Computed values

cleavage of the Si–O bond in Si(CH3)(OH)2-OH, a molecular model of low-k organosilicate glass, by aqueous HF, plus 3 explicit H2O, etchant conc. 1 M, proceeding associatively; DLPNO-CCSD(T)/CBS//B3LYP-D4 plus ωB97M-V/SMD solvation (remark: this method missed its lab check); Gibbs free energy of association of the separated reactants into the reactant complex at 25 °C: 21.9 kJ/mol; G_rel of the Si–F bond-forming, H-transfer transition state TS1 (25 °C, zero at separated reactants): 81.1 kJ/mol; Gibbs free energy of the first intermediate (adduct) relative to the separated reactants at 25 °C: 73.6 kJ/mol; Gibbs free energy of the second intermediate (adduct) relative to the separated reactants at 25 °C: 32.5 kJ/mol; Gibbs free energy of the third intermediate (adduct) relative to the separated reactants at 25 °C: 29.0 kJ/mol; ΔG of the product complex vs. separated reactants (25 °C): -6.2 kJ/mol
gas-phase dissociative ionization e⁻ + 2-C4F8 → CF3CFCF + CF3⁺ + 2 e⁻, parent molecule: (E)-octafluoro-2-butene; r²SCAN-D4//ωB97X-D3(BJ); thermochemical threshold at 0 K: 13.20 eV
a-InGaZnO (In:Ga:Zn = 1:1:2), O atom (bonded to 2 In and 2 Zn; 2.36 Å from the defect) at interstitial H (charge -1; as H on metal; nearest metals In at 1.8 Å, In at 1.9 Å, Zn at 2.2 Å, Zn at 2.9 Å and Zn at 3.2 Å); HSE06 on r²SCAN geometries (remark: such values missed their lab check; a learned potential made the glass; usually not the lowest form at this charge; includes a lasting rearrangement of the glass); ¹⁷O quadrupolar coupling constant C_Q: 2.58 MHz
a-InGaZnO (In:Ga:Zn = 5:1:3), O atom (bonded to 1 In and 3 Zn; 3.45 Å from the defect) at an O vacancy holding two H (charge +2; as one H on metal and a hydroxyl; the missing O was bonded to 3 In and 1 Zn; nearest metals In at 2.0 Å, In at 2.5 Å, In at 2.6 Å, Zn at 2.6 Å and In at 3.6 Å); r2SCAN meta-GGA (remark: not checked against measurements; a learned potential made the glass; without the cell's charged background, about 0.2 eV higher per unit of positive charge; with the core hole its sign may differ); ΔE_B(O 1s, initial state) with respect to the pristine-film O average: 0.10 eV; change in the atom's initial-state O 1s binding energy on introducing the defect: 0.35 eV
surface reaction Al(C2H5)3(ads) + RhF6(ads) → Al(C2H5)3F(ads) + RhF5(ads) on Al/Rh-terminated RhAl(110); harmonic transition-state theory on RPBE//rev-vdW-DF2 (remark: a bond is so stretched that an adsorbate may be little more than its pieces; the saddle is mainly another motion than the bond's breaking; further bonds break past the saddle); log10 k_b (s⁻¹ per site, unit coverages) at 300 °C: -16.1
gas-phase reaction Ta(iBu)Cl4 → TaCl4 + iBu; a collision-limit estimate on r²SCAN-D4//PBE0-D3(BJ) (remark: not checked against measurements); upper bound on log10(k∞/s⁻¹) at 200 °C: -2.4; upper bound on log10(k∞/s⁻¹) at 300 °C: 1.5; upper bound on log10(k∞/s⁻¹) at 400 °C: 4.3
Si(100)-2×1 with each dimer capped by one NH2 and one H and all NH2 aligned along one side of the row, etch step (*Si)2(*SiH)Si(NH2) + HCl(g) → (*Si)2(*SiH)SiCl + NH3(g) (HCl replacing NH2), 1.18 nm² slab model; r²SCAN+rVV10 (remark: the saddle covers only a later part of the step); change in surface-normal dipole per cell at the TS vs. the pre-reaction surface (outward positive): -0.08 e Å; TS Hirshfeld charge (reacting Si atom): 0.12 e; TS Hirshfeld charge (reacting N atom): -0.23 e; TS Hirshfeld charge (reacting Cl atom): -0.14 e; TS Hirshfeld charge (reacting H atom): 0.11 e
Ru (space group P63/mmc), Be on Ru's site at the top of the slip by 1/3[-12-10] on (10-10); r2SCAN meta-GGA (remark: not checked against measurements); segregation energy at the site closest to the fault plane (negative = bound): -0.192 eV; minimum segregation energy among sites near the fault, negative if attractive: -0.592 eV
gas-phase reaction Mo(OMe)5 → Mo(OMe)4 + OMe; a collision-limit estimate on ωB97M-V//PBE0-D3(BJ) (remark: not checked against measurements; a ground state's spin is unsure); upper bound on log10(k∞/s⁻¹) at 200 °C: -13.6; upper bound on log10(k∞/s⁻¹) at 300 °C: -8.1; upper bound on log10(k∞/s⁻¹) at 400 °C: -4.3
perovskite-structured SrZrO3, (001)-oriented film under +3% biaxial strain, Pnma phase, pseudocubic axes with a ≤ b, single domain, constant strain, T = 0 K; DFT (PBEsol) (remark: not checked against measurements); ΔD/(ε_0 ΔE) normal to the film between E = ±1 MV/cm: 33.5; out-of-plane polarization change ΔP_⊥ under an applied field of 1 MV/cm: 2.88 μC/cm²; out-of-plane energy storage density at 1 MV/cm: 1.44 J/cm³
the second intermediate in the aqueous cleavage of the B-O bond of B(OH)F-OSi(OH)3 (a cluster model of borosilicate glass) by HF, 3 further explicit waters, etchant at 1 mol/L, associative path; at this point: adduct; B3LYP-D4/C-PCM; B–O(leaving group) distance: 1.562 angstrom
an O vacancy in a stack of amorphous ZrO2 between TiN(001) electrodes, 2.3 Å from the electrode's outer plane at interface 2, at a site bonded to 1 Ti + 3 Zr, 8.6×10¹³ per cm²; HSE06 hybrid DFT (remark: one site in one model; the defect moves or rebonds away from this site); Bader electron transfer from the defect to the electrode: 1.71
gas-phase reaction Y(dmamp)3 → Y(dmamp)2 + dmamp, dmamp: 1-dimethylamino-2-methyl-2-propoxo; a collision-limit estimate on ωB97M-V//PBE0-D3(BJ) (remark: not checked against measurements; the functionals disagree widely); upper bound on log10(k∞/s⁻¹) at 200 °C: -39.2; upper bound on log10(k∞/s⁻¹) at 300 °C: -28.5; upper bound on log10(k∞/s⁻¹) at 400 °C: -21.0
gallium arsenide (space group F-43m), S_As substitutional defect at a 30° Shockley partial with As core, Burgers vector 1/6⟨112⟩, line along ⟨110⟩, glide plane (111), core structure: glide set, with its core atoms paired along the line, one defect per 16.0 Å of line; HSE06 on r²SCAN geometries (remark: the same calculation in r2SCAN missed its lab check in Si; includes the potential of a charged line, which depends on the cell); dislocation binding energy for a Fermi level 0.12 eV above the valence band maximum, positive if attractive: 0.10 eV; dislocation binding energy for a Fermi level 0.93 eV above the valence band maximum, positive if attractive: 1.31 eV
AlF3* on Mo(110); optB88-vdW//rev-vdW-DF2 (remark: the same calculation in rev-vdW-DF2 missed its lab check); ΔE_ads (negative for stable adsorption): -1.98 eV; ΔE_f (vs. Al(s), HF(g), H2(g)): -6.05 eV
hydrogenated amorphous silicon carbonitride (SiCN:H) with 39% H (modelled as Si36N22C28H54), reaction Si-CH3 + H2S → Si-SH + CH4 of one molecule with one Si-CH3 bond, at one 1.88 Å bond picked for a low transition state, with the attacked Si bonded to 1 N and 3 C, and the leaving C to 3 H and 1 Si at angles of 106°, 112° and 116° to the bond; PBE0-D3(BJ) on r²SCAN+rVV10 geometries (remark: the same calculation in r2SCAN+rVV10 missed its lab check on reaction energies; the glass is a bond-switching model); net reaction energy (zero at infinitely separated molecule and glass, byproduct evolved as free gas, exothermic negative): -0.88 eV
the gas-phase dissociative electron attachment e⁻ + SiH(vinyl) → SiH⁻ + C2H3; CCSD(T)//ωB97X-D3(BJ) (remark: not checked against measurements); thermochemical threshold at 0 K: 2.35 eV
anatase TiO2 co-doped with 1 Sr and 2 Ta on Ti sites per 8 formula units, stress-free P1 structure, lowest-energy arrangement identified, parent anatase axes, a ≤ b; r²SCAN+rVV10 (remark: this method missed its lab check; the cell is polar, so this may be a frozen ferroelectric's response); wavenumber of the soft transverse optical phonon polarised along a: 236 cm-1; b-axis soft-mode frequency: 112 cm-1; wavenumber of the soft transverse optical phonon polarised along c: 239 cm-1; fraction of the a-axis ionic permittivity due to the soft mode: 0.12; Δε_soft/ε_ion along b: 0.30; fractional soft-mode contribution to ε_ion along c: 0.10
hydroxyl-terminated α-Al2O3(0001), 15.3 bridging OH per nm², reaction O-H* + Hf(OMe)4 → O-Hf(OMe)3* + MeOH (first ligand exchange), lateral cell area of 1.37 nm²; HSE06-D3(BJ)//r²SCAN+rVV10 (remark: r2SCAN+rVV10 missed its lab check on barriers); E_a (relative to the adsorbed state): 0.32 eV; E_TS relative to separated reactants: -1.70 eV; E_b,rev referenced to the adsorbed products: 0.64 eV; energetic span of the reaction path, desorption included (largest rise from any state to a later one): 0.64 eV
a single Zr adatom on Ni(111); transition-state theory on r²SCAN+rVV10 with RPBE's prefactor (remark: this method missed its lab check on barriers; only a scale, as the barrier is under 3 kT); single-path hopping rate in the most favorable direction at 250 °C: 1.5e+11 s⁻¹; single-path hopping rate in the most favorable direction at 400 °C: 2.7e+11 s⁻¹
gas-phase reaction GeH3(NMe2) → GeH3 + NMe2; ωB97M(2)//PBE0-D3(BJ) (remark: not checked against measurements); bond-breaking enthalpy at 298 K: 304.7 kJ/mol
wurtzite GaN with Sc on 16.7% of the cation sites, with the dopants confined to every second basal plane, stress-free, Ga40Sc8N48 cell, single domain; HSE06 hybrid DFT (remark: not checked against measurements); e33: 1.05 C/m²; e31: -0.43 C/m²; e15: -0.29 C/m²; e31,eff of a substrate-clamped thin film: -0.79 C/m²
CF2 on hydroxylated wurtzite ZnO(0001) (5.6 bridging OH/nm²), coverage 0.92 per nm², reacted: split into CF (on O and Zn) and F (on Zn), 1 C-F bond opened; ωB97M-V//r²SCAN+rVV10 (remark: not checked against measurements; the slab has an unscreened polarization field; other products may be lower); energy change on reactive adsorption of the gas-phase molecule (negative if exothermic): -3.67 eV
gallium zinc oxide (amorphous, 1 Ga per 2 Zn), O atom (bonded to 1 Ga and 3 Zn; 2.99 Å from the defect) at interstitial H (charge -1; as H on metal; nearest metals Ga at 1.6 Å, Zn at 1.8 Å, Zn at 2.8 Å, Ga at 2.9 Å and Ga at 2.9 Å); r2SCAN meta-GGA (remark: not checked against measurements; a learned potential made the glass; usually not the lowest form at this charge; without the cell's charged background, about 0.2 eV higher per unit of positive charge; with the core hole its sign may differ); ΔE_B(O 1s, initial state) with respect to the pristine-film O average: -0.41 eV; change in the atom's initial-state O 1s binding energy on introducing the defect: 0.03 eV
Hf2Si2O5N2 in non-crystalline form, reaction Hf-O + HF → Hf-F + H-O of one molecule with one Hf-O bond, one reaction site chosen for its low-lying saddle point, scissile bond 2.04 Å, target Hf with a first shell of 2 N and 3 O, leaving O shared by 3 Hf at 100° and 143° to the scissile bond; r²SCAN+rVV10 (remark: a learned potential made the glass; the attacked bond doesn't fully break); ZPE(products) − ZPE(free reactant molecule) − ZPE(empty glass): 0.10 eV
thermal ALD of RhSi on Si-terminated MnP-type RhSi(011) (axes b < a < c) from Rh(acac)3, then Si3H8, doses: 10 Pa for 2 s then 100 Pa for 10 s, with 5 s purges, acac: acetylacetonate; a mean-field microkinetic model on rev-vdW-DF2 (worse than guessing on published processes) (remark: this model missed its lab check; growth from the precursor alone may be false; the model has no sink for the precursor's carbon, so any that stays limits growth; no growth of RhSi, with solid SiO2 favoured; that may be false, as this functional puts deposition too far uphill); net growth per cycle (GPC) of Rh at 300 °C: 0.078 atoms/nm²; net growth per cycle (GPC) of Si at 300 °C: 0.10 atoms/nm²
gaseous ZrCl3(OAc), name: (acetato)trichlorozirconium; ωB97X-D3(BJ); q_Hirshfeld(Zr): 0.68 e; lowest net atomic charge on Cl from Hirshfeld population analysis: -0.20 e; maximum Hirshfeld partial charge among the Cl atoms: -0.17 e; Hirshfeld charge on the acetato ligand: -0.13 e
dual cation-doped m-Hf0.5Zr0.5O2 (P21/c) with La on 12.5% and Ce on 6.25% of cation sites and charge-compensating vacancies on 3.12% of O sites, stress-free, Hf13Zr13La4Ce2O62 SQS supercell, one configuration; r2SCAN meta-GGA (remark: not checked against measurements); shortest axis of the pseudocubic unit cell: 5.237 angstrom; intermediate pseudocubic lattice constant: 5.280 angstrom; longest cell edge in the pseudocubic setting: 5.376 angstrom
CH2C(N)NH(a) → CH2C(N)N(a) + H(a) on NiSi(111)-Ni/Si; optB88-vdW//rev-vdW-DF2 (remark: not checked against measurements); ΔE of reaction with adsorbates at infinite separation: 0.07 eV
gas-phase oxidative addition IrCp + Si2H6 → Ir(SiH3)2Cp; PW6B95-D3(BJ)//ωB97X-D3(BJ) (remark: the same calculation in ωB97M-V missed its lab check on transition metals' reaction enthalpies; strong spin-orbit coupling is left out); heat of reaction ΔH at 298 K: -344.7 kJ/mol
gas-phase ion-pair formation e⁻ + WO2(OH)(OtBu) → WO2(OtBu)⁺ + OH⁻ + e⁻; ωB97M-V//ωB97X-D3(BJ) (remark: not checked against measurements); thermochemical threshold at 0 K: 11.92 eV
low-density amorphous InGaZnO4 (4.75 g/cm³), O atom (bonded to 2 Ga; to 1 In and 2 Ga without the defect; 3.52 Å from the defect) at an O vacancy (charge 0; the missing O was bonded to 2 In and 1 Ga; nearest metals Ga at 1.9 Å, In at 1.9 Å, In at 2.4 Å, Zn at 3.3 Å and Zn at 3.4 Å); r2SCAN meta-GGA (remark: not checked against measurements; a learned potential made the glass; the structure isn't a minimum in HSE06; with the core hole its sign may differ); ΔE_B(O 1s, initial state) with respect to the pristine-film O average: -0.65 eV; change in the atom's initial-state O 1s binding energy on introducing the defect: -0.86 eV